DFT results

Crystal	Space group	Case	Functional	Result
CsNa2BiBr6	R3, No. 146	(0001) plane strained biaxially by -2.4%	r2SCAN	lowest zone-center optical phonon frequency (negative if imaginary) 31.03 cm^-1; ε∞ (isotropic average) 3.287; directionally averaged long-wavelength refractive index 1.813; birefringence Δn (ne − no) -0.012
VRuNi	P-6m2, No. 187	-	HSE06	lowest zone-center optical phonon frequency (negative if imaginary) -150.7 cm^-1
2Ha-TaSe2	-	-	rev-vdW-DF2	lowest zone-center optical phonon frequency (negative if imaginary) 16.82 cm^-1
ScNiCu	Imma, No. 74	-	PET-OMat-S (machine-learned potential)	lowest zone-center optical phonon frequency (negative if imaginary) 96.76 cm^-1
Ga6P3As2Sb	P-4m2, No. 115	-	PBEsol	lowest zone-center optical phonon frequency (negative if imaginary) 47.36 cm^-1
Ti3Cu2NiGaAl2	Amm2, No. 38	-	PBEsol	lowest zone-center optical phonon frequency (negative if imaginary) 127.5 cm^-1
MoSe3	Imma, No. 74	-	r2SCAN	lowest zone-center optical phonon frequency (negative if imaginary) -52.07 cm^-1
BeNaAgSiSe4	I-4, No. 82	uniaxial strain ε = -2.4% along [110]	r2SCAN	lowest zone-center optical phonon frequency (negative if imaginary) 39.23 cm^-1; ε∞ (isotropic average) 5.880; directionally averaged long-wavelength refractive index 2.425